First-principles data

monoclinic SnCdAg₂SeS₃ [#8] was studied in r2SCAN+rVV10, where its ρ equals 5.18 g/cm3, its decomposition energy ΔEd (compound minus competing phases) equals 23 meV per atom and its cohesive energy per atom equals 3.30 eV/atom.
βII-lithium orthovanadate was studied in r2SCAN+rVV10, where its ρ equals 2.72 g/cm3, its decomposition energy ΔEd (compound minus competing phases) equals -151 meV per atom and its cohesive energy per atom equals 5.21 eV/atom.
orthorhombic HgAgBr₃ [#36] was studied in r2SCAN+D4, where its ρ equals 6.11 g/cm3 and its decomposition energy ΔEd (compound minus competing phases) equals 28 meV per atom.
Within r2SCAN+rVV10, tetragonal CuThPO [#129] is found to have a ρ of 9.13 g/cm3, a decomposition energy ΔEd (compound minus competing phases) of -54 meV per atom, a cohesive energy per atom of 6.43 eV/atom and an electronic DOS g(EF) of 0.04 per eV per atom.
Within r²SCAN, Heusler InNi₂Mg is found to have a ρ of 7.44 g/cm3, a decomposition energy ΔEd (compound minus competing phases) of 15 meV per atom, a cohesive energy per atom of 3.54 eV/atom and an electronic DOS g(EF) of 0.57 per eV per atom.
Within r²SCAN, tetragonal InMgCu₂Se₄ [#82] is found to have a ρ of 5.07 g/cm3, a decomposition energy ΔEd (compound minus competing phases) of 39 meV per atom, a cohesive energy per atom of 3.42 eV/atom and an electronic DOS g(EF) of 0.61 per eV per atom.
trigonal Au₃RbSe₂ [#164] was studied in r²SCAN, where its ρ equals 7.78 g/cm3, its decomposition energy ΔEd (compound minus competing phases) equals -23 meV per atom and its cohesive energy per atom equals 3.18 eV/atom.
Within r2SCAN+rVV10, monoclinic silicon disulfide (SiS₂) [#14] is found to have a ρ of 2.09 g/cm3, a decomposition energy ΔEd (compound minus competing phases) of -457 meV per atom and a cohesive energy per atom of 4.41 eV/atom. Experiment gives SiS2 (Ibam) a cohesive energy of 4.21 eV per atom (heats of formation). Experiment gives SiS2 (orthorhombic, Ibam) a density of 2.04 g/cm³.